First-principles data

Calculations on L21 YPd₂Sn with r²SCAN (remark: without LO-TO splitting) yield a maximum zone-center phonon frequency (no LO-TO splitting) of 171 cm⁻¹. With r2SCAN+U, we obtain for Mn₂FeCr₃O₈ in R3̄m, #166 (remark: without LO-TO splitting) a maximum zone-center phonon frequency (no LO-TO splitting) of 664 cm⁻¹. Calculations on Ca₃AsCl₃ in Pm3̄m, #221 with r2SCAN+rVV10 (remark: without LO-TO splitting) yield a maximum zone-center phonon frequency (no LO-TO splitting) of 249 cm⁻¹. Calculations on LaBiAl2O6 in Imm2 with r²SCAN (remark: without LO-TO splitting) yield a maximum zone-center phonon frequency (no LO-TO splitting) of 764 cm⁻¹. With r2SCAN+rVV10, we obtain for CaMn₂Sb₂ in P3̄m1, #164 (remark: without LO-TO splitting) a maximum zone-center phonon frequency (no LO-TO splitting) of 211 cm⁻¹. With r²SCAN, we obtain for BaIn₂Si₃O₁₀ in P2₁/m, #11 (remark: without LO-TO splitting) a maximum zone-center phonon frequency (no LO-TO splitting) of 1088 cm⁻¹. With r2SCAN+rVV10, we obtain for BaCu2SnSe4 in Ama2 (remark: without LO-TO splitting) a maximum zone-center phonon frequency (no LO-TO splitting) of 241 cm⁻¹. Calculations on Ba2Mn(BO3)2 in R-3m with r2SCAN+U (remark: without LO-TO splitting) yield a maximum zone-center phonon frequency (no LO-TO splitting) of 1216 cm⁻¹. Calculations on SrGaS₃ in P1̄, #2 with r²SCAN (remark: without LO-TO splitting) yield a maximum zone-center phonon frequency (no LO-TO splitting) of 436 cm⁻¹. With r²SCAN, we obtain for BeO in P42/mnm (remark: without LO-TO splitting) a maximum zone-center phonon frequency (no LO-TO splitting) of 996 cm⁻¹. In the lab, BeO (bromellite, P63mc) shows a highest zone-centre phonon of 1097 cm⁻¹ (Raman). With r²SCAN, we obtain for spinel zirconium(IV) nitride (remark: without LO-TO splitting) a maximum zone-center phonon frequency (no LO-TO splitting) of 785 cm⁻¹. Calculations on Cs2S in Pnma with r2SCAN+rVV10 (remark: without LO-TO splitting) yield a maximum zone-center phonon frequency (no LO-TO splitting) of 187 cm⁻¹. With r²SCAN, we obtain for NaGaH₃BP₂O₁₀ in C2/c, #15 (remark: has imaginary modes; without LO-TO splitting) a maximum zone-center phonon frequency (no LO-TO splitting) of 3555 cm⁻¹. With r²SCAN, we obtain for LiCrS2 in P-3m1 (remark: without LO-TO splitting) a maximum zone-center phonon frequency (no LO-TO splitting) of 382 cm⁻¹. Calculations on Mg₃SeS₂ in Immm, #71 with r²SCAN (remark: without LO-TO splitting) yield a maximum zone-center phonon frequency (no LO-TO splitting) of 281 cm⁻¹. With r2SCAN+U, we obtain for CoFeCrO₄ in Imma, #74 (remark: without LO-TO splitting) a maximum zone-center phonon frequency (no LO-TO splitting) of 699 cm⁻¹. Calculations on Sr₂CuCrO₃S in P4/nmm, #129 with r²SCAN (remark: without LO-TO splitting) yield a maximum zone-center phonon frequency (no LO-TO splitting) of 661 cm⁻¹. Calculations on Bi₃CuO₆ in P2/m, #10 with r²SCAN (remark: without LO-TO splitting) yield a maximum zone-center phonon frequency (no LO-TO splitting) of 598 cm⁻¹. Calculations on Y₃CuGeS₇ in P6₃, #173 with r²SCAN (remark: without LO-TO splitting) yield a maximum zone-center phonon frequency (no LO-TO splitting) of 425 cm⁻¹. With PBEsol+U, we obtain for FeNbTe₃ in P2₁/m, #11 (remark: without LO-TO splitting) a maximum zone-center phonon frequency (no LO-TO splitting) of 262 cm⁻¹. With r2SCAN+U, we obtain for Ca₄MnFe₃O₁₀ in P2₁/c, #14 (remark: without LO-TO splitting) a maximum zone-center phonon frequency (no LO-TO splitting) of 734 cm⁻¹. Calculations on Na₂CeCrF₈ in P1̄, #2 with r2SCAN+U (remark: has imaginary modes; without LO-TO splitting) yield a maximum zone-center phonon frequency (no LO-TO splitting) of 551 cm⁻¹. Calculations on La₂Hf₂O₅Se₂ in I4/mmm, #139 with r²SCAN (remark: without LO-TO splitting) yield a maximum zone-center phonon frequency (no LO-TO splitting) of 863 cm⁻¹. Calculations on MnFeTe₂ in P4̄m2, #115 with r2SCAN+rVV10 (remark: has imaginary modes; without LO-TO splitting) yield a maximum zone-center phonon frequency (no LO-TO splitting) of 245 cm⁻¹.